At the hybrid DFT (HSE06) level, a Rh-on-Hf substitution in tetragonal HfO₂ (remark: less sure for a partly filled d or f shell; the host's gap may be too narrow) shows a charge-state transition level (3-/2-) referenced to the VBM of 3.79 eV and a charge-state transition level (3-/2-) under the CBM of 2.55 eV. According to r2SCAN on HSE06 geometries, a vacancy–Al defect pair (Vac_O–Al_La) in hexagonal La₂O₃ (No. 164) (charge +1, spin 1/2, on the O site with 6 La at a mean 2.73 Å, about Cs symmetry, nucleus: La with 6 O at 2.34 to 2.70 Å, with the most spin) (remark: the isotropic part lacks core polarization) has an A_iso(¹³⁹La) of 255 MHz and an anisotropic ¹³⁹La hyperfine coupling constant b (A∥ = a + 2b) of 29.9 MHz. At the DFT (r2SCAN) level, an O atom (bonded to 1 In and 2 Ga; 2.56 Å from the defect) at an O vacancy (charge +2; the missing O was bonded to 4 In; nearest metals In at 2.3 Å, In at 2.4 Å, In at 2.5 Å, In at 2.6 Å and Ga at 3.5 Å) in amorphous mixed oxide of indium, gallium and zinc in the atomic proportions 3:1:2 (remark: not checked against measurements; a learned potential made the glass; without the cell's charged background, about 0.2 eV higher per unit of positive charge; with the core hole its sign may differ) shows an initial-state ΔBE(O 1s) vs. the O mean in the defect-free film of 0.74 eV and an initial-state O 1s core-level shift (CLS) from the same atom's binding energy in the pristine structure of 0.62 eV. According to r2SCAN with semicore states, an O atom (bonded to 4 In at 2.16 to 2.26 Å) in amorphous mixed oxide of indium, gallium and zinc in the atomic proportions 2:1:2 (quenched, defect-free, sample ID 5) (remark: such values missed their lab check; a learned potential made the glass; the sign means little, as η is near 1) has a NQCC C_Q for ¹⁷O of -2.69 MHz. At the rev-vdW-DF2 on r2SCAN+rVV10 geometries level, one H2O molecule in amorphous phase of La₂Si₂O₇ (energetically preferred site in one glass model, centered 2.14 Å from the nearest atom of the unperturbed network, closest approach H–O at 1.52 Å) (remark: not checked against measurements; a learned potential made the glass; bonds of the glass change; for the intact gas, which may also react with the glass; a lower site may be missing) shows a solution energy (relative to the free gas, negative if bound) of -0.77 eV. According to rev-vdW-DF2, the band of the antisymmetric Si-O stretch of O bonded to two Si (the lower in wavenumber of 2 such; one mode per cell) at the reacting site after the step O-H* + O-SiMe2(NMe2)* → (O)2SiMe2* + HNMe2 (earlier: SiMe2(NMe2)2 binds at O-H and loses NMe2 as HNMe2) on amorphous SiO₂ surface with 4.1 OH groups per nm² (slab model with a cell area of 1.5 nm²) (remark: such values missed their lab check in r2SCAN+rVV10; one small patch, and a learned potential made the glass; the product may have lower forms) has a harmonic frequency of 913 cm-1. According to LAK + Landauer transport, Ru at the coherent twin boundary of a Σ3 (111)[11̄0] symmetric tilt bicrystal of fcc Rh (substituted for Rh, areal solute concentration 1.33 atoms/nm²) (remark: the same calculation in r2SCAN missed its lab check on pure metals' clean boundaries; the solute hardly binds there; the solute's site lies off the boundary plane; may not be converged) has an increase in resistance-area product over the clean boundary of 0.0129 fΩ m², a Sharvin-corrected specific resistance of 0.0801 fΩ m², an electron reflection coefficient R (mean) of 15.2 % and a specific Landauer conductance (per unit area) of 1.897 ×10¹⁵ S/m². According to r2SCAN+rVV10, an O vacancy near the interface of amorphous SiO₂ on one-layer MoS₂ (8.0 Å into the amorphous SiO2 from interface 1, total charge 0, reaction: Si-Si + a free H atom → Si• + H-Si, or a bridge of H) (remark: one path at one site in one model; may include a change elsewhere in the stack; the start is hardly a minimum; only H's modes are counted; not checked against measurements) has a change in forward barrier height due to zero-point energy, for hydrogen of -0.009 eV, a zero-point energy of the transition state minus that of the reactant state, with deuterium of -0.007 eV, a ZPE correction to the reverse activation energy (H) of -0.182 eV, a ZPE correction to the reverse activation energy (D) of -0.128 eV, a ZPE correction to the reaction energy (H) of 0.172 eV and a difference in zero-point energy between products and reactants, with deuterium of 0.122 eV. At the HSE06 on r2SCAN geometries level, an O atom (bonded to 1 Ga and 2 Zn; 2.77 Å from the defect) at an O vacancy (charge +2; the missing O was bonded to 1 Ga and 2 Zn; nearest metals Zn at 2.3 Å, Zn at 2.4 Å, Ga at 2.5 Å, Zn at 2.9 Å and Ga at 3.0 Å) in amorphous In-Ga-Zn oxide (In:Ga:Zn = 1:3:6) (remark: such values missed their lab check; a learned potential made the glass) shows a NQCC C_Q for ¹⁷O of 5.27 MHz. According to RPBE, adsorbed Fe cluster of size n = 5 on Mo(110) (putative global minimum, unreacted with the surface) (remark: the same calculation in r2SCAN+rVV10 missed its lab check) has an energy per atom to break the cluster up completely into isolated adatoms on the surface of 0.26 eV, an adatom detachment energy (one atom, final state an isolated adatom) of 0.27 eV, a ΔE per atom relative to bulk metal of 0.24 eV, a cohesive energy per atom of the adsorbed cluster, including its bonding to the surface, vs. free atoms (positive = bound) of 4.03 eV and an E_3 + E_2 − EN (adsorbed clusters, N the total number of atoms) of 0.50 eV. At the RPBE on rescaled r2SCAN geometries level, cleavage through a sheet of In on Cu sites in the (111) plane of cubic Cu (No. 225) (9.04 In atoms/nm² (1 per 2 primitive surface cells), charge-neutral supercell, cleaved between atomic layers 2.06 Å apart) (remark: not checked against measurements) shows a change in rigid work of separation per In atom relative to the pure crystal of -0.75 eV, a σ_max of the rigid traction–separation curve (estimated at the r²SCAN peak position) of 10.1 GPa and an estimated change in peak cohesive stress (σ_max − σ_max,pure)/σ_max,pure at the r2SCAN peak-traction opening of -41.5 %. According to DFT (r2SCAN), an O atom (bonded to 1 Ga and 2 Zn; 1.68 Å from the defect) at an O vacancy holding two H (charge +2; as one H on metal and a hydroxyl; the missing O was bonded to 2 Ga and 2 Zn; nearest metals Zn at 1.5 Å, Ga at 1.9 Å, Zn at 2.2 Å, Ga at 2.3 Å and Ga at 3.3 Å) in amorphous mixed oxide of indium, gallium and zinc in the atomic proportions 1:3:2 (remark: such values missed their lab check; a learned potential made the glass; the sign means little, as η is near 1) has a NQCC C_Q for ¹⁷O of 3.70 MHz and a ηQ of 0.91. According to PBEsol on HSE06 geometries, a Mn-on-Hf substitution in zircon-type HfSiO₄ (charge -2, spin 5/2, about D2d symmetry, nucleus: Si with 4 O at 1.60 to 1.64 Å, 3.61 Å from the atom with the most spin, mean of 4 alike) (remark: the isotropic part lacks core polarization) has a ²⁹Si isotropic hyperfine coupling constant of -3.07 MHz and a ²⁹Si anisotropic hyperfine parameter b (with A∥ = a + 2b) of -0.41 MHz. According to hybrid DFT (HSE06), oxygen vacancy near the interface of silicon (001) with Al₂O₃ (0.5 Å into the amorphous Al2O3 from interface 2, the lower (001) face of Si against Al2O3, at a site bonded to 1 Al + 1 Si, Fermi level at the VBM of Si, against O2 molecules) (remark: one site in one model; includes a wider rearrangement of the stack; not checked against measurements) has a ΔEf, charge state +1 of 5.86 eV. According to HSE06 on r2SCAN geometries, an O atom (bonded to 3 In; 3.65 Å from the defect) at an O vacancy holding one H (charge -1; as H on metal; the missing O was bonded to 3 In and 1 Zn; nearest metals In at 1.9 Å, In at 2.1 Å, In at 2.6 Å, Zn at 2.7 Å and In at 2.9 Å) in amorphous In-Zn mixed oxide with a molar In-to-Zn ratio of 2:1 (remark: such values missed their lab check; a learned potential made the glass; it may ionize in a larger cell; metals trap two of the electrons, and in HSE06 such forms are almost never as stable as charge +1) has a NQCC C_Q for ¹⁷O of 5.00 MHz. According to r2SCAN+rVV10//rev-vdW-DF2, WF adsorbed on Si-terminated tetragonal WSi2(112) precovered with 9.6 F per nm² (1.24 nm² cell) (remark: the same calculation in rev-vdW-DF2 missed its lab check on clean surfaces; the surface itself rearranges; may include a further rebuilding of the surface) has a formation energy E_f with respect to solid tungsten and gaseous HF and H₂ of 0.06 eV and a change in adsorption energy relative to the clean surface (positive = weaker binding) of 0.97 eV. According to harmonic transition-state theory on r2SCAN+rVV10//rev-vdW-DF2, the reaction Ru(C2H5)Cp(CO)2* → Ru(C2H5)Cp(CO)* + CO* on Ru(10-11) (remark: the same calculation in rev-vdW-DF2 missed its lab check on barriers; the saddle is mainly another motion than the bond's breaking) has a log10 of the rate constant of the forward reaction in s⁻¹ at 200 °C of 7.9, a log10 of the rate constant of the forward reaction in s⁻¹ at 300 °C of 8.8 and a log10 of the rate constant of the forward reaction in s⁻¹ at 400 °C of 9.5. According to DFT (r2SCAN), an O atom (bonded to 4 Ga; to 3 Ga without the defect; 3.25 Å from the defect) at interstitial H (charge -1; as a hydroxyl; nearest metals Ga at 2.3 Å, Ga at 2.5 Å, Ga at 2.6 Å, Zn at 2.7 Å and Ga at 2.9 Å) in amorphous Ga-Zn oxide (Ga:Zn = 5:1) (remark: not checked against measurements; a learned potential made the glass; metals trap two of the electrons; without the cell's charged background, about 0.2 eV higher per unit of positive charge; with the core hole its sign may differ) has an initial-state ΔBE(O 1s) vs. the O mean in the defect-free film of 0.14 eV and an initial-state O 1s core-level shift (CLS) from the same atom's binding energy in the pristine structure of -0.33 eV. According to harmonic transition-state theory on rev-vdW-DF2, SiH₃N(CH₃)₂* → SiH₂N(CH₃)₂* + H* on CoSi₂(111), Si-terminated, 6.3 CH₂CHCH₂ nm⁻² precoverage (periodic surface cell of 1.12 square nanometres) (remark: this method missed its lab check on clean surfaces' barriers; the surface itself rearranges; the search may have missed a lower arrangement of the layer; no saddle, and the path may rise further; may be too fast, as any rise to the separated fragments isn't counted) has a log10 of the rate constant of the forward reaction in s⁻¹ at 200 °C of -8.6, a log10 of the rate constant of the forward reaction in s⁻¹ at 300 °C of -5.3, a log10 of the rate constant of the forward reaction in s⁻¹ at 400 °C of -2.9 and a log10 of the reactive sticking coefficient at 300 °C, neglecting site blocking by the layer of -18.4. According to r2SCAN+rVV10, the reaction N-H* + Al(OMe)3 → N-Al(OMe)2* + MeOH (first ligand exchange) on β-Si₃N₄(0001) surface with 6.0 NH₂/nm² and 6.0 NH/nm² (computational cell spanning 1.50 nm^2) has a change in outward dipole moment per cell from the pre-reaction to the post-reaction surface (any gaseous product removed) of -0.21 e Å. According to DFT (r2SCAN), substitutional In on an Si site near the amorphous SiO₂/amorphous InGaZnO₄ interface (0.9 Å from interface 2 in a-SiO₂, coordinated by 4 O) (remark: one site in one model; includes a wider rearrangement of the stack; the same calculation in HSE06 missed its lab check) has a thermodynamic transition level ε(0/-1) relative to the valence band maximum of amorphous InGaZnO₄ of 0.09 eV. According to LAK on r2SCAN geometries, an O atom (bonded to 1 In, 2 Ga and 1 Zn; 2.53 Å from the defect) at interstitial H (charge -1; as H on metal; nearest metals Zn at 1.8 Å, Ga at 1.8 Å, Zn at 2.2 Å, Zn at 2.5 Å and Zn at 2.7 Å) in amorphous mixed oxide of indium, gallium and zinc in the atomic proportions 1:1:4 (remark: such values missed their lab check; a learned potential made the glass; usually not the lowest form at this charge) has a NQCC C_Q for ¹⁷O of -2.73 MHz. At the DFT (r2SCAN) level, C at an interstitial site in monoclinic ZrO₂ (No. 14) (overall spin moment 1 μB when the defect charge is +3, 0 μB when it is +2, metastable arrangement when it is +2) (remark: one charge is never the lowest (negative U); such values missed their lab check) shows a luminescence band width at 0 K for capture of an electron by the defect with charge +3 of 0.58 eV. At the r2SCAN+rVV10 level, the band of the symmetric C-H stretch of CH3 bonded to C (mixed with the antisymmetric C-H stretch of CH3 bonded to O; 2 modes per cell) at the reacting site after the step Si-H* + Hf(MeCp)2Me(OMe) → Si-Hf(MeCp)2(OMe)* + CH4 on H-terminated Si(100)-(2×1) (one H per dimer atom) (slab model with a cell area of 1.2 nm²) (remark: the product may have lower forms) shows an intensity-weighted average harmonic wavenumber of 3014 cm-1, a Morse-estimated fundamental ν01 of 2883 cm-1 and a harmonic vibrational frequency upon H-to-D isotopic substitution of 2168 cm-1.